First-principles data

Q: What does r²SCAN give for a neutral Ga-on-Ni antisite in VNiGa in P63/mmc (36-atom cell)?
A: The N(E) within ~0.4 eV of E_F is 0.980 states/eV per atom.

Task: estimate the PBEsol result for Mo2Ru3Co3 in P-6m2.
Answer: N(E) within ~0.4 eV of E_F 0.945 states/eV per atom

Q: What does r²SCAN give for Zr5Sn3 in P63/mcm, #193?
A: The N(E) within ~0.4 eV of E_F is 0.582 states/eV per atom.

Q: What does vdW-DF2 give for a neutral Tl vacancy in Tl2CuNiF6 in P4/mmm (30-atom cell) (remark: not the ground state; doubtful)?
A: The N(E) within ~0.4 eV of E_F is 0.424 states/eV per atom, the spin polarisation in the vicinity of the Fermi level is 9.20 %, the total spin moment per cell is 2.449 μ_B and the maximum site-projected spin moment is 1.639 μ_B.

Q: What does BEEF-vdW give for Heusler TiPd2Al in Fm-3m?
A: The N(E) within ~0.4 eV of E_F is 0.796 states/eV per atom.

Q: What does BEEF-vdW give for Mn substituting for Co (site 1 of 3) in Co7B3 in P63mc (1 in 28)?
A: The N(E) within ~0.4 eV of E_F is 0.974 states/eV per atom, the spin polarisation in the vicinity of the Fermi level is -54.09 %, the total spin moment per cell is 30.65 μ_B and the maximum site-projected spin moment is 2.410 μ_B.

Q: What does r²SCAN+SOC give for TaPt4 in I4/m?
A: The N(E) within ~0.4 eV of E_F is 0.873 states/eV per atom.

Q: What does vdW-DF-C09 give for a neutral Ni-on-Si antisite in Y2NiAl4Si2 in I4/mmm (36-atom cell)?
A: The N(E) within ~0.4 eV of E_F is 0.363 states/eV per atom.

Task: estimate the rSCAN result for a neutral vacant magnesium site (next to 5 Al, 5 Mg and 2 Sr) in SrMg7Al5 in Cm, #8 (26 atoms per supercell).
Answer: N(E) within ~0.4 eV of E_F 0.387 states/eV per atom

Q: What does r²SCAN give for a platinum dopant on a silver site in BaAgIn6 in P4/mmm, #123 (sublattice concentration 1/4)?
A: The N(E) within ~0.4 eV of E_F is 0.327 states/eV per atom.

Task: estimate the HSE06 result for a magnesium dopant on an aluminum site (next to 9 Al and 3 Mn) in rhombohedral Mn5Al8 (sublattice concentration 1/16).
Answer: N(E) within ~0.4 eV of E_F 0.426 states/eV per atom, spin polarisation in the vicinity of the Fermi level -31.83 %, total spin moment per cell 36.74 μ_B and maximum site-projected spin moment 4.068 μ_B

Task: estimate the LDA result for a bromine dopant on a selenium site (site 7 of 7) in HfZr4Se7Te3 in P3m1, #156 (sublattice concentration 1/21).
Answer: N(E) within ~0.4 eV of E_F 0.314 states/eV per atom

Task: estimate the SOGGA result for Ir12Cu12Al23Ga in Cmm2.
Answer: N(E) within ~0.4 eV of E_F 0.097 states/eV per atom

Task: estimate the vdW-DF3-opt1 result for an indium dopant on a palladium site (11-fold site) in Ca2Pd6Ga in C2/m, #12 (sublattice concentration 1/24).
Answer: N(E) within ~0.4 eV of E_F 0.361 states/eV per atom

Q: What does r²SCAN give for a gallium dopant on an aluminum site in Ti2WAl in P4/mmm, #123 (sublattice concentration 1/8)?
A: The N(E) within ~0.4 eV of E_F is 0.600 states/eV per atom.

Q: What does r²SCAN give for MnFe5Co6 in C2/m, #12?
A: The N(E) within ~0.4 eV of E_F is 0.260 states/eV per atom, the spin polarisation in the vicinity of the Fermi level is 4.75 % and the maximum site-projected spin moment is 3.446 μ_B.

Q: What does r²SCAN+SOC give for a tantalum dopant on a copper site (site 2 of 2) in famatinite-type Cu3AsSe4 (sublattice concentration 1/15)?
A: The N(E) within ~0.4 eV of E_F is 0.367 states/eV per atom.

Task: estimate the mBEEF result for a neutral mercury-on-palladium antisite (next to 6 Hg and 3 La) in LaPdHg in P31m, #157 (27 atoms per supercell).
Answer: N(E) within ~0.4 eV of E_F 0.668 states/eV per atom

Q: What does LDA give for HfZrTaS6 in P312, #149?
A: The N(E) within ~0.4 eV of E_F is 0.401 states/eV per atom.

Q: What does HSE06 give for CoCN2 in P63/mmc, #194?
A: The N(E) within ~0.4 eV of E_F is 0.252 states/eV per atom.

Task: estimate the HSE06 result for Cu substituting for Ag (site 3 of 4) in Ag9ZnAl2 in P4/mmm (1 in 18).
Answer: N(E) within ~0.4 eV of E_F 0.249 states/eV per atom

Q: What does N12 give for a neutral vacant zirconium site in HfZr2 in P6/mmm, #191 (36 atoms per supercell)?
A: The N(E) within ~0.4 eV of E_F is 1.105 states/eV per atom.

Task: estimate the r²SCAN result for Sc10As3Se3 in P31m, #157.
Answer: N(E) within ~0.4 eV of E_F 0.670 states/eV per atom

Task: estimate the r²SCAN result for a neutral Xe interstitial in Ag2Al3 in R-3m (35-atom cell).
Answer: N(E) within ~0.4 eV of E_F 0.264 states/eV per atom

Q: What does vdW-DF-cx give for As substituting for Al (next to 9 Al and 5 Ru) in Ru2Al3 in I4/mmm (1 in 27)?
A: The N(E) within ~0.4 eV of E_F is 0.315 states/eV per atom.

Q: What does r²SCAN give for Mg2Sc2Pd3Pt9 in I4/mmm?
A: The N(E) within ~0.4 eV of E_F is 0.760 states/eV per atom and the mixing energy relative to MgScPd6 and MgScPt6 in the P4/mmm structure is -2.984 meV per atom.

Q: What does r²SCAN give for an antimony dopant on an arsenic site (9-fold site) in SrRh6As4 in P-6m2, #187 (sublattice concentration 1/12)?
A: The N(E) within ~0.4 eV of E_F is 0.468 states/eV per atom.

Task: estimate the PBEsol result for Al substituting for Ti in AlB2-type TiB2 in P6/mmm (1 in 8).
Answer: N(E) within ~0.4 eV of E_F 0.136 states/eV per atom

Q: What does HISS give for a zinc dopant on an indium site in In4Ga3AlSe8 in P-42m, #111 (sublattice concentration 1/8)?
A: The N(E) within ~0.4 eV of E_F is 0.062 states/eV per atom.

Q: What does HISS give for neutral interstitial lithium in LaYBi2 in R-3m, #166 (28 atoms per supercell)?
A: The N(E) within ~0.4 eV of E_F is 0.131 states/eV per atom.

Q: What does r²SCAN give for Sc8Cd3Ag in C2/m, #12?
A: The N(E) within ~0.4 eV of E_F is 1.295 states/eV per atom and the mixing energy relative to Sc2Cd and Sc2Ag in the I4/mmm structure is 12.13 meV per atom.

Q: What does HISS give for an iron dopant on a cobalt site in CoGaGe in Pnma, #62 (sublattice concentration 1/8)?
A: The N(E) within ~0.4 eV of E_F is 0.353 states/eV per atom.